At the WC level, Ti3CuAl2 (P2/m) (+6.75% shear deformation between [001] and [010]) shows a N(E) within ~0.4 eV of E_F of 0.960 states/eV per atom.
According to PBE+U, MnO (I-4m2) (-0.75% biaxial strain parallel to (001)) has a net spin moment of 0.0 μB per atom.
According to LDA, SrCaHf2O6 (P4/mmm) (remark: doubtful) has a directional harmonic mean hole mass ⟨1/m_h*⟩⁻¹ of 1.244 m₀.
According to PBEsol, FePd (Pm-3m) (remark: not the ground state) has a calculated density of 9.971 g/cc, a ⟨d_NN⟩ of 2.599 Å, a unit-cell edge length a of 3.001 Å and a minimum Pd–neighbor distance d_min of 2.599 Å.
At the PET-OMat-S (machine-learned potential) level, Nb3Ag (Pm-3m) (constrained to the Zr3Ag lattice) (remark: without LO-TO splitting) shows an ω_max(Γ) of 131 cm-1.
According to PBE, CoNiSi2 (P21) has a mean atomic volume of 11 Å³/atom.
At the PBE level, a two-dimensional (2D) nanosheet of PtSe2 (+1% equibiaxial in-plane strain) shows a strain-induced change in total energy of 2.230 meV atom⁻¹ and an average in-plane stress (tensile positive) of 0.890 N/m.
At the CHGNet 0.3.0 (machine-learned potential) level, Ag2InSbO5 (P4mm) shows a C44 of 4.31 GPa and a Poisson's ratio (Hill) of 0.400.
According to PET-OMat-S (machine-learned potential), BAl5N5P (P3m1) (uniaxially strained by +2.4% along [0001]) has a mean atomic volume of 11 Å³/atom.
According to LDA, Au2PdSn (P-6m2) (remark: doubtful) has a ⟨v_F⟩ of 7.088 10⁵ m/s.
According to PBE, CdZn3S3Se (Cm) has a unit-cell edge length a of 14.78 Å, a unit-cell parameter b of 3.970 Å, a lattice constant c of 6.908 Å, a calculated density of 4.480 g/cc, a ⟨d_NN⟩ of 2.393 Å and a conventional-cell β of 117.8 deg.
According to MACE-MPA-0 (machine-learned potential), CaRu2SnO6 (R32) has a frequency of the lowest Γ-point optical mode (negative values denote imaginary frequencies) of -175.9 cm-1.